With r2SCAN ΔSCF on r2SCAN+rVV10 geometries, we obtain for a Mo atom (in Cl2Mo; bonded to 2 Cl, and to 4 Cu of the surface) of the adsorbed product of the step MoCl3* → MoCl2* + Cl* (earlier: MoCl5 dissociates at its bond to Cl, then the fragment gives Cl to the face) on bare Cu(111) (coverage 1.14 per nm²) (remark: not checked against measurements; the product may have lower forms; about the mean of a spin-split line; less sure for a transition metal in a compound) a Mo 3d5/2 core-level shift vs. Mo bonded to 6 C in gaseous molybdenum hexacarbonyl (adsorbate-free surface work function added) of -2.48 eV, an initial-state part of the Mo 3d5/2 shift (relative to Mo bonded to 6 C in gaseous hexacarbonylmolybdenum, after adding the adsorbate-free surface's work function) of 0.45 eV and a final-state (screening) part of the Mo 3d5/2 shift (relative to Mo bonded to 6 C in gaseous hexacarbonylmolybdenum, after adding the adsorbate-free surface's work function) of -2.93 eV.